Calculated properties

## Cs2KNa3H4F2 (space group C2)
DFT-r2SCAN results
volume: 20.2 Å³ per atom

## Sr4P2ClBr (space group P2/m)
GAM results
electron effective mass: 0.31 electron masses

## FrKAg2Te2 (space group P-3m1)
MVS results
calculated band gap: 1.62 eV

## hexagonal Zn3Cu2Y (space group P6/mmm)
r2SCAN+rVV10 results
volume: 15.4 Å³ per atom

## tetragonal Mg3Ir2Rh (space group P4/mmm)
DFT-HSE06 results
calculated band gap: 0.00 eV

## tetragonal InBa2O3Cl (space group P4/nmm)
DD-RSH-CAM results
calculated band gap: 4.73 eV

## cubic Ca4H3F5 (space group P-43m)
DFT-r2SCAN results
calculated band gap: 5.35 eV

## rhombohedral NiYSi2 (space group R-3m)
DFT-HSE06 results
calculated band gap: 0.00 eV

## hexagonal SnTi2 (space group P63/mmc)
DFT-PBEsol results
formation energy: -0.41 eV per atom

## hexagonal ditungsten nitride (space group P63/mmc), +4.5% (10-10) biaxial strain, out-of-plane dimension fixed
DFT-HSE06 results
density of states within about 0.2 eV of the Fermi level: 0.447 states/eV per atom
energy relative to the unstrained cell: 122.4 meV/atom
mean in-plane stress, positive in tension: 32.46 GPa

## cubic TaW (space group Fd-3m)
EAM (force field) results
volume: 16.8 Å³ per atom

## tetragonal Al2Zn2Ca (space group I4/mmm)
DFT-PBEsol results
volume: 18.7 Å³ per atom

## Hf6N2O (space group P-31m), at 7.5 GPa
DFT-HSE06 results
volume: 14.8 Å³ per atom

## Mg2Zn2S3Te (space group P3m1)
SCAN+rVV10 results
volume: 23.0 Å³ per atom

## orthorhombic Ru7Nb (space group Fmm2)
DFT-PBEsol results
calculated band gap: 0.00 eV

## rhombohedral SnPbS2 (space group R3m)
revPBE0 results
volume: 28.2 Å³ per atom

## cubic MgSrCs2Br6 (space group Fm-3m)
AM05+U results
bulk modulus: 21 GPa

## rhombohedral ordered Cd0.8Zn0.2S (space group R3m)
PBEsol0 results
calculated band gap: 2.76 eV

## triclinic ordered In0.5Al0.5S (space group P-1)
DFT-PBEsol results
electron effective mass: 0.19 electron masses

## orthorhombic ordered Mg0.75Cd0.25O (space group Imm2)
MACE-MPA-0 (machine-learned potential) results
shear modulus (Hill average): 40.00 GPa
Young's modulus (Hill average): 106.8 GPa
Poisson's ratio (Hill average): 0.334
longitudinal speed of sound in a polycrystal: 6.231 km/s
transverse speed of sound in a polycrystal: 3.108 km/s
elastic Debye temperature: 447.4 K

## trigonal Sn2ZrTe6 (space group P-31m)
rVV10 results
density: 6.097 g/cm³
mean distance to the nearest neighbour: 2.976 Å
lattice constant a: 7.533 Å
lattice constant c: 6.065 Å
mean distance from the Sn site to its 6 nearest neighbours: 3.096 Å

## tetragonal ordered Hf0.5Zr0.5TaSi (space group I4mm)
PET-OMAD-S (machine-learned potential) results
volume: 17.6 Å³ per atom

## TiCrC2 (space group R3m)
MGGAC results
density of states within about 0.2 eV of the Fermi level: 0.073 states/eV per atom

## tetragonal Al4W2Sc (space group I4/mmm)
MS2 results
volume: 16.3 Å³ per atom

## tetragonal AuPt5 (space group P4/mmm)
DFT-r2SCAN results
density of states within about 0.2 eV of the Fermi level: 1.423 states/eV per atom

## Ba2NiCuAs2 (space group P-6m2), on the lattice of Ba2NiAuAs2
DFT-r2SCAN results
density of states within about 0.2 eV of the Fermi level: 0.508 states/eV per atom
spin polarisation near the Fermi level: -43.38 %
largest spin moment on one atom: 0.273 μB
Drude plasma energy (mean over directions): 2.624 eV
Drude plasma energy (in the basal plane): 3.209 eV
resistivity times mean free path, ρλ (mean over directions): 27.03 10⁻¹⁶ Ω m²

## Rb2MgCl4 (space group I4/mmm)
PET-MAD-S 1.6 (machine-learned potential) results
volume: 28.9 Å³ per atom

## orthorhombic Au2Pd3Zr (space group Cmmm)
EAM (force field) results
lowest optical phonon at the zone centre (negative if imaginary): 77.81 cm⁻¹

## rhombohedral GaAcF6 (space group R-3m), under 4 GPa pressure
DFT-HSE06 results
calculated smallest direct gap: 8.793 eV

## cubic GaLi3 (space group Fm-3m)
SevenNet-l3i5 (machine-learned potential) results
lowest optical phonon at the zone centre (negative if imaginary): 176.2 cm⁻¹

## tetragonal GaCuNi2 (space group P4/mmm), same cell size and shape as Pt2CuGa
r2SCAN+rVV10 results
remark: doubtful
mean Fermi velocity: 3.291 10⁵ m/s

## Al5As2Sb3 (space group I-4m2), +2% biaxial strain in the (001) plane, other dimensions held
PET-OMAD-S+D3(BJ) (machine-learned potential) results
energy relative to the unstrained cell: 8.308 meV/atom
mean in-plane stress, positive in tension: 2.479 GPa